Computed values

compound	space group	system	functional	specific surface energy [J/m²]
K$_{4}$CdBi$_{2}$	R-3m	(11-20) face, 9.1 Å slab	HSE06	0.2